DFT results

BeNi₇Sn₈(BO₃)₁₆ (R3̄, #148) by r2SCAN+U → mass density 5.13 g cm⁻³, formation energy with respect to competing phases 25 meV per atom